DFT results

formula; space group; system; functional; N(E) within ~0.2 eV of E_F [states/eV per atom]
Mg4IrPtAl2; P-6m2, No. 187; (11-20) slab, 4.3 Å film; DFT (PBEsol); 0.617
La2Rh2Pd; P4/mbm, No. 127; (1 0 1) slab, 5.1 Å film; r2SCAN+SOC; 0.519
ZrPt2Se4Te2; Cm, No. 8; two-dimensional crystal, 2 layers; r2SCAN+rVV10+SOC; 0.155
Nb2Pt3; Immm; -; hybrid DFT (HSE06); 0.453
Nb5VW4; P4/mmm, No. 123; (1 0 1) slab, 9.4 Å film; HSE12; 0.588
La3Pd2Sn4; C2/m, No. 12; (0 1 0) slab, 4.7 Å film; hybrid DFT (HSE06); 0.447
VPt3Zn2; -; (110)-oriented film, about 8 Å thick ({110} on the underlying tetragonal axes); hybrid DFT (HSE06); 0.435
Mg3La4Y; P4/mmm, No. 123; (1 1 0) slab, 8.2 Å film; DFT (r2SCAN); 1.243